Calculations on N on Si's site near the interface of Al2O3 on Si(001) (3.5 Å into the Si from interface 1, the upper (001) face of Si against Al2O3) with DFT-HSE06 (remark: one site in one model; shallow levels aren't counted; includes a wider rearrangement of the stack) yield a ground-state charge state in the p-type limit (E$_F$ at the Si VBM) of 1 e and a most stable charge state for a Fermi level at the Si conduction-band edge of -1 e.
Calculations on Ca-doped polar orthorhombic Hf$_{0.5}$Zr$_{0.5}$O$_2$ (Pca2₁) with Ca on 3.12% of cation sites and charge-compensating vacancies on 1.56% of O sites (clamped to the polar phase's (001) plane at 0% biaxial strain, in its own lowest orientation, one quasi-random Zr16Hf15CaO63 cell) with DFT-PBEsol (remark: not checked against measurements) yield a smallest of the three pseudocubic lattice parameters of 5.039 Å, a median of the three pseudocubic lattice parameters of 5.076 Å and a largest pseudocubic lattice parameter of 5.245 Å.
With RPBE, we obtain for the Σ5 (001) twist grain boundary in CsCl-type RhAl (remark: not checked against measurements) a work of separation per unit area of 2.80 J/m^2.
With DFT-HSE06, we obtain for Cu in an interstitial position (Cu$_{i}$) in cubic Dy$_2$O$_3$ (remark: a lower state may be missing; the carriers may be the host's own; this method missed its lab check on levels) an E$_{ZPL}$ (electron capture, initial charge +2) of 4.20 eV, a relaxation energy E$_{rel}$ (electron capture, initial charge +2) of 1.60 eV, a peak photon energy emitted if electron capture by the +2 charge state is radiative of 2.60 eV and a 300 K emission peak width (FWHM) for capture of a CBM electron by the +2 charge state of 0.76 eV.
Calculations on Ru(C$_6$H$_6$)* → Ru* + C$_6$H$_6$* on the Ru(0001) surface with harmonic transition-state theory on RPBE//rev-vdW-DF2 (remark: DFT didn't follow the whole path) yield a log10 of the forward rate constant in s⁻¹ at 200 °C of -2.7, a log10 of the forward rate constant in s⁻¹ at 300 °C of -0.2, a log10 of the forward rate constant in s⁻¹ at 400 °C of 1.5 and a log10 k$_b$ (s⁻¹ per site, unit coverages) at 300 °C of 2.8.
Calculations on Sr-doped polar orthorhombic HfO$_2$ (Pca2₁) with Sr on 3.12% of cation sites and charge-compensating vacancies on 1.56% of O sites ((001) film at -1% biaxial strain, one quasi-random Hf31SrO63 cell, uniform polarization reversal with the polar and spacer layers swapping roles) with r2SCAN+rVV10 (remark: not checked against measurements) yield a ferroelectric switching barrier of 85.0 meV per formula unit, an energy of the switched state referenced to the as-built state, dopants staying on the same sites of 25.7 meV per formula unit and a P$_s$ along c (ΔP/2) of 52.8 μC/cm².
Calculations on Tc on Al's site in wurtzite AlN (P63mc) (in its lowest form at each charge) with DD-r2SCAN (remark: not checked against measurements) yield an algebraically smallest eigenvalue of P$_{ij}$, the elastic dipole tensor, in the 0 charge state (positive if the crystal expands) of 1.1 eV, a middle principal value of the elastic dipole tensor P$_{ij}$ at q = 0 (positive = expands the crystal) of 9.4 eV and a largest eigenvalue of the defect force-dipole tensor at charge 0 (positive when the defect expands the lattice) of 9.4 eV.
Calculations on Sr-doped polar orthorhombic ZrO$_2$ (Pca2₁) with Sr on 6.25% of cation sites and charge-compensating vacancies on 3.12% of O sites (stress-free, one quasi-random Zr30Sr2O62 cell) with DFT-PBEsol (remark: not checked against measurements) yield a B$_H$ of 188 GPa and an isotropic aggregate shear modulus, (G$_V$ + G$_R$)/2 of 88 GPa.
Calculations on D022 VNi3 (I4/mmm) ((001) top surface, current along [100], single crystal with fully diffuse surfaces) with r2SCAN + a Boltzmann size-effect model (remark: not checked against measurements; its bulk resistivity comes from a calculation that missed its lab check) yield a line resistivity at 295 K (5 nm CD, aspect ratio 1) of 33.6 uOhm cm, a line resistivity at 295 K (10 nm CD, aspect ratio 1) of 24.2 uOhm cm and a line resistivity at 295 K (20 nm CD, aspect ratio 1) of 19.0 uOhm cm.
With DD-r2SCAN, we obtain for Ca incorporated on the Ga sublattice (Ca$_{Ga}$) in monoclinic Ga$_2$O$_3$ (in its lowest form at each charge) (remark: the supercell may bias an open shell's anisotropy; not checked against measurements) a gradient of formation energy against tensile biaxial strain, (001) plane, charge +1, p-type limit (E$_F$ at VBM) of -294 meV/% and a strain derivative of the defect formation energy under uniaxial tension along [100], charge state +1, Fermi level at the VBM of -69 meV/%.
With HSE06-D3(BJ) on r2SCAN+rVV10 geometries, we obtain for one H2O molecule on free-standing monolayer 1H-MoS2 with one S vacancy in the upper face (remark: r2SCAN+rVV10 missed its lab check on the few such cases measured) an adsorption energy (in its physisorption well on the upper side, negative if bound) of -0.232 eV.
With transition-state theory on r2SCAN+rVV10, we obtain for the reaction Hf(NMe2)4 → C8H23HfN4* + H* (by C-H scission; Hf(NMe2)4 = tetrakis(dimethylamido)hafnium) at a full inhibitor layer of butylphosphonic acid (bound by BuPO3H2 → PC4H10O3* + ½ H2; 5.4 per nm²), less one molecule per cell, on clean copper (111) surface (1.48 nm² cell, gas at 10 Pa) (remark: not checked against measurements; a surface atom is drawn up, over an unknown barrier; from a constrained structure, not a true saddle; the final products' energy is unknown; the inhibitors move aside, over an unknown barrier; the reference layer relaxed to a lower form; with estimated vibrations) a log10 of the net rate per site in s⁻¹ at 150 °C, for this reaction in the absence of competing ones of -38.5, a log10 of the net rate per site in s⁻¹ at 250 °C, for this reaction in the absence of competing ones of -32.2 and a log10 of the net rate per site in s⁻¹ at 350 °C, for this reaction in the absence of competing ones of -27.9.